ZnCdTeSe (Cc) / HSE06 with spin–orbit coupling / undoped conductivity over relaxation time (900 K): 0.00018 ×10¹⁸ per Ω m s